formula & symmetry & case & theory & remark & result \\
\hline
CdHgSeS(01-18) & R3m, #160 & - & r2SCAN+rVV10 & - & surface energy 0.41 J/m2 \\
Co4Pd3 & I4/mmm & - & r2SCAN & - & density 10.38 g/cm³; energy above competing phases 46 meV/atom; cohesive energy 4.43 eV/atom; states at Fermi level 0.77 per eV per atom \\
ZnNi4O8 & R-3m & - & r2SCAN+U & - & magnetic moment 0.00 μB/atom \\
RbIO4 & I41/a & - & AFQMC on cohesion (with the RPA's size correction) & - & cohesive energy by AFQMC 2.969 eV per atom; share of the cohesive energy that comes from correlation 74 % \\
Sc$_{6}$BiTe$_{4}$ & Cmcm, #63 & - & r2SCAN & the magnetic order is undecided & magnetic moment 0.22 μB/atom \\
BeMoO4 & I-4 & - & r2SCAN & - & volume 19.1 Å³/atom \\
P$_{4}$O$_{3}$S$_{6}$(010) & P2$_{1}$/m, #11 & - & r2SCAN+D4 & - & surface energy 0.11 J/m2 \\
Ca2CrNbO6 & P21/c & - & r2SCAN & - & magnetic moment 0.00 μB/atom \\
VCu$_{2}$Ba$_{2}$F$_{12}$ & P-1, #2 & - & the RPA on the spins' coupling (on r2SCAN+U's orbitals) & too small to rank the orders & lead of parallel spins by the RPA -4 meV per magnetic atom \\
zinc-blende RuN & - & - & derived from VASP (r2SCAN) and from the RPA on formation and cohesion (on r2SCAN's orbitals) & - & excess of the RPA's formation energy over the functional's 0.26 eV per atom \\
NbRuSr$_{4}$O$_{8}$ & Cmmm, #65 & - & r2SCAN & - & density 5.63 g/cm³; energy above competing phases 13 meV/atom; cohesive energy 5.84 eV/atom \\
Ni$_{3}$Nb$_{2}$Ge & P6$_{3}$/mmc, #194 & - & r2SCAN & - & bulk modulus 214 GPa \\
Mn$_{2}$Rb$_{3}$F$_{7}$ & I4/mmm, #139 & - & r2SCAN+U & - & magnetic moment 0.00 μB/atom \\
ordered Hf$_{0.875}$Ti$_{0.125}$O$_{2}$ & P1, #1 & - & HSE06 & - & magnetic moment 0.00 μB/atom \\
Ta3Se2 & I4/mmm & - & r2SCAN+rVV10 & - & magnetic moment 0.00 μB/atom \\
Ta$_{3}$ZrC$_{4}$ & I4/mmm, #139 & - & r2SCAN & - & density 12.30 g/cm³; energy above competing phases 17 meV/atom; cohesive energy 8.28 eV/atom; states at Fermi level 0.29 per eV per atom \\
AlBiS$_{2}$ & P2$_{1}$, #4 & - & r2SCAN & - & volume 25.4 Å³/atom \\
Cu2SnSeS2 & Cmc21 & - & r2SCAN & - & density 5.12 g/cm³; energy above competing phases 31 meV/atom; cohesive energy 3.62 eV/atom; states at Fermi level 0.00 per eV per atom \\
Co$_{15}$Mn$_{2}$Y$_{2}$ & R-3m, #166 & - & r2SCAN & - & magnetisation μ0M in r2SCAN 1.51 T; self-consistent anisotropy field in r2SCAN 2.1 T; self-consistent bound on the energy product in r2SCAN 453 kJ/m³; self-consistent magnetic hardness κ in r2SCAN 0.83 \\
Ta2MnFe3 & P63/mmc & (21-30) surface & r2SCAN & - & surface energy 2.90 J/m2 \\
Pt$_{2}$Rh$_{4}$Ce$_{2}$B(102) & P4/mmm, #123 & - & r2SCAN & - & surface energy 1.83 J/m2 \\
CaSn4Te5 & R-3m & - & r2SCAN+rVV10 & - & magnetic moment 0.00 μB/atom \\
TiTe$_{3}$ & P2$_{1}$/m, #11 & - & optB86b-vdW & - & exfoliation energy 28.8 meV/Å²; depth of a free layer's highest filled level below the vacuum's 4.90 eV; net moment of a free layer 0 μB per nm²; computed excess of a free layer's band gap over the crystal's 0.00 eV; step in the vacuum level across a free layer 0.00 eV \\
Ru$_{4}$V$_{3}$Si(01-18) & R-3m, #166 & - & r2SCAN & - & work function 4.66 eV \\